Calculated properties

IKO4 [F-43m]
functional: PBE+D3
remark: doubtful
harmonic mean of the directional hole effective masses: 2.597 mₑ

O6PbSrTi2 [P4/mmm], -1.2% equibiaxial strain in (001)
functional: RPBE
harmonic mean of the directional hole effective masses: 1.465 mₑ

zincblende carborundum, -3% equibiaxial strain in (111)
functional: GLLB-SC
harmonic mean of the directional hole effective masses: 0.540 mₑ
experimental value: unstrained SiC (3C, F-43m): hole mass 0.45 m_e

ordered SnS1.25Se0.75 [Cm], -3% biaxial strain parallel to (001), zero out-of-plane strain
functional: PBEsol
remark: doubtful
harmonic mean of the directional hole effective masses: 0.534 mₑ

ordered Ge0.5Si0.5O2 [Cc], -1% equibiaxial strain in (100)
functional: BLYP
remark: doubtful
harmonic mean of the directional hole effective masses: 6.686 mₑ

GeSi4C5 [I-4m2]
functional: LDA
remark: doubtful
harmonic mean of the directional hole effective masses: 0.488 mₑ

Ga3InSSe3 [P3m1], at a pressure of 3 GPa
functional: GLLB-SC
harmonic mean of the directional hole effective masses: 0.270 mₑ

B2CS [R3m], at a pressure of 4.5 GPa
functional: PW91
harmonic mean of the directional hole effective masses: 0.428 mₑ

K2O6TaV [Amm2]
functional: PBEsol
remark: doubtful
harmonic mean of the directional hole effective masses: 1.579 mₑ

Be3CS [P3m1]
functional: PBE+D3(BJ)
remark: doubtful
harmonic mean of the directional hole effective masses: 0.709 mₑ

tetragonal BiOBr [P4/nmm], +1.5% uniaxial strain along [100], other dimensions held
functional: r2SCAN+D3(BJ)
remark: doubtful
harmonic mean of the directional hole effective masses: 1.079 mₑ

HfO7Sc2Si [Cm]
functional: PBEsol
harmonic mean of the directional hole effective masses: 2.961 mₑ

scandium orthoaluminate [R32], uniaxial [0001] strain of +2%
functional: vdW-DF
remark: doubtful
harmonic mean of the directional hole effective masses: 1.764 mₑ

LiInTe2 [P-4m2]
functional: MS2
harmonic mean of the directional hole effective masses: 0.361 mₑ

Mg2O3Zn [P-3m1], uniaxial [0001] strain of +2%
functional: revPBE+D3(BJ)
harmonic mean of the directional hole effective masses: 1.087 mₑ
total energy per atom referenced to zero strain: 3.242 meV per atom
applied uniaxial stress (σ > 0 for tension): 5.625 GPa

CdCsF2I [Pmmm]
functional: PBE+D3(BJ)
harmonic mean of the directional hole effective masses: 0.687 mₑ